Computed values

r2SCAN meta-GGA gives LiKTe (#129) a lattice contribution to the c-axis thermal conductivity at 300 K from Boltzmann transport theory at the r2SCAN level of 1.45 W/(m·K).